{"compound": "180° domain wall on the (21-30) plane in wurtzite LiI", "system": "array of kinks spaced 2.5 cells apart on an IDB*, wall moves as the kinks move, +3% equibiaxial strain in the (0001) plane", "method": "r2SCAN+rVV10", "remark": "this method missed its lab check", "dilatation normal to the domain wall [pm]": 6}